DFT results

r2SCAN+U predicts that huntite-type gadolinium chromium borate (at 300 K) has an a-axis lattice thermal conductivity of a single 100 nm grain of 5.5 W m⁻¹ K⁻¹, a grain-interior phonon thermal conductivity parallel to b at 100 nm grain size of 5.5 W m⁻¹ K⁻¹ and a κL ∥ c (within one 100 nm grain) of 6.1 W m⁻¹ K⁻¹.
r2SCAN meta-GGA predicts that Ca2GaRhO5 (Cmc21) (at 600 K) has an a-axis lattice thermal conductivity of a single 100 nm grain of 5.6 W m⁻¹ K⁻¹, a grain-interior phonon thermal conductivity parallel to b at 100 nm grain size of 1.9 W m⁻¹ K⁻¹ and a κL ∥ c (within one 100 nm grain) of 1.8 W m⁻¹ K⁻¹.
r2SCAN+U predicts that Ni5(SeO3)4Br2 (P-1) (at 300 K) has an a-axis lattice thermal conductivity of a single 100 nm grain of 2.2 W m⁻¹ K⁻¹, a grain-interior phonon thermal conductivity parallel to b at 100 nm grain size of 1.6 W m⁻¹ K⁻¹ and a κL ∥ c (within one 100 nm grain) of 1.2 W m⁻¹ K⁻¹.
r2SCAN meta-GGA predicts that SrZnAsO (P-3m1) (at 300 K) has an a-axis lattice thermal conductivity of a single 100 nm grain of 5.7 W m⁻¹ K⁻¹, a grain-interior phonon thermal conductivity parallel to b at 100 nm grain size of 5.7 W m⁻¹ K⁻¹ and a κL ∥ c (within one 100 nm grain) of 2.8 W m⁻¹ K⁻¹.
r2SCAN meta-GGA gives LiTaO3 (lithium metatantalate) (P-1) (at 300 K) an a-axis lattice thermal conductivity of a single 100 nm grain of 4.3 W m⁻¹ K⁻¹, a grain-interior phonon thermal conductivity parallel to b at 100 nm grain size of 2.5 W m⁻¹ K⁻¹ and a κL ∥ c (within one 100 nm grain) of 4.9 W m⁻¹ K⁻¹.
r2SCAN+rVV10 gives MgGaAlTeSe3 (P1) (at 300 K) an a-axis lattice thermal conductivity of a single 100 nm grain of 3.0 W m⁻¹ K⁻¹, a grain-interior phonon thermal conductivity parallel to b at 100 nm grain size of 3.2 W m⁻¹ K⁻¹ and a κL ∥ c (within one 100 nm grain) of 4.0 W m⁻¹ K⁻¹.
r2SCAN meta-GGA predicts that Pd2P2O7 (palladium(II) diphosphate) (C2/c) (at 300 K) has an a-axis lattice thermal conductivity of a single 100 nm grain of 5.5 W m⁻¹ K⁻¹, a grain-interior phonon thermal conductivity parallel to b at 100 nm grain size of 3.3 W m⁻¹ K⁻¹ and a κL ∥ c (within one 100 nm grain) of 3.8 W m⁻¹ K⁻¹.
r2SCAN+rVV10 predicts that Sr4SbAsO (I4mm) (at 300 K) has an a-axis lattice thermal conductivity of a single 100 nm grain of 1.8 W m⁻¹ K⁻¹, a grain-interior phonon thermal conductivity parallel to b at 100 nm grain size of 1.8 W m⁻¹ K⁻¹ and a κL ∥ c (within one 100 nm grain) of 0.99 W m⁻¹ K⁻¹.
r2SCAN+rVV10 predicts that Ba2ZnSb2 (Ibam) (at 300 K) has an a-axis lattice thermal conductivity of a single 100 nm grain of 1.2 W m⁻¹ K⁻¹, a grain-interior phonon thermal conductivity parallel to b at 100 nm grain size of 0.98 W m⁻¹ K⁻¹ and a κL ∥ c (within one 100 nm grain) of 1.5 W m⁻¹ K⁻¹.
r2SCAN+U+rVV10 predicts that MoI3 (molybdenum(III) iodide) (P63/mcm) (at 300 K) has an a-axis lattice thermal conductivity of a single 100 nm grain of 0.45 W m⁻¹ K⁻¹, a grain-interior phonon thermal conductivity parallel to b at 100 nm grain size of 0.45 W m⁻¹ K⁻¹ and a κL ∥ c (within one 100 nm grain) of 5.0 W m⁻¹ K⁻¹.
r2SCAN+rVV10 gives Ba3Sr3As4P2 (P-62m) (at 600 K) an a-axis lattice thermal conductivity of a single 100 nm grain of 1.1 W m⁻¹ K⁻¹, a grain-interior phonon thermal conductivity parallel to b at 100 nm grain size of 1.1 W m⁻¹ K⁻¹ and a κL ∥ c (within one 100 nm grain) of 1.2 W m⁻¹ K⁻¹.
r2SCAN meta-GGA predicts that YOF (yttrium oxide fluoride) (Pnma) (at 600 K) has an a-axis lattice thermal conductivity of a single 100 nm grain of 3.1 W m⁻¹ K⁻¹, a grain-interior phonon thermal conductivity parallel to b at 100 nm grain size of 3.7 W m⁻¹ K⁻¹ and a κL ∥ c (within one 100 nm grain) of 3.4 W m⁻¹ K⁻¹.
r2SCAN meta-GGA gives GaAlO3 (Pna21) (at 600 K) an a-axis lattice thermal conductivity of a single 100 nm grain of 2.8 W m⁻¹ K⁻¹, a grain-interior phonon thermal conductivity parallel to b at 100 nm grain size of 2.2 W m⁻¹ K⁻¹ and a κL ∥ c (within one 100 nm grain) of 2.4 W m⁻¹ K⁻¹.
r2SCAN+rVV10 gives Al3AsTe3 (Cm) (at 600 K) an a-axis lattice thermal conductivity of a single 100 nm grain of 1.8 W m⁻¹ K⁻¹, a grain-interior phonon thermal conductivity parallel to b at 100 nm grain size of 4.3 W m⁻¹ K⁻¹ and a κL ∥ c (within one 100 nm grain) of 2.0 W m⁻¹ K⁻¹.
r2SCAN+U predicts that LaUO2Cl2 (P4mm) (at 600 K) has an a-axis lattice thermal conductivity of a single 100 nm grain of 2.1 W m⁻¹ K⁻¹, a grain-interior phonon thermal conductivity parallel to b at 100 nm grain size of 2.1 W m⁻¹ K⁻¹ and a κL ∥ c (within one 100 nm grain) of 0.73 W m⁻¹ K⁻¹.
r2SCAN meta-GGA predicts that KNaNbOF5 (Pna21) (at 300 K) has an a-axis lattice thermal conductivity of a single 100 nm grain of 0.83 W m⁻¹ K⁻¹, a grain-interior phonon thermal conductivity parallel to b at 100 nm grain size of 0.77 W m⁻¹ K⁻¹ and a κL ∥ c (within one 100 nm grain) of 0.82 W m⁻¹ K⁻¹.